Computed values

## RbSn$_2$PCl$_6$ [#123], under biaxial strain of +2.4% in the (100) plane, other dimensions fixed
MACE-MPA-0 (machine-learned potential) results
energy difference ΔE with respect to the unstrained lattice: 7.114 meV atom⁻¹
average in-plane normal stress (+ tensile, − compressive): 1.378 GPa

## K$_2$BiSbO$_6$ [#146], under biaxial strain of -4.5% in the (10-10) plane, other dimensions fixed
DFT-PBE results
energy difference ΔE with respect to the unstrained lattice: 32.38 meV atom⁻¹
average in-plane normal stress (+ tensile, − compressive): -7.205 GPa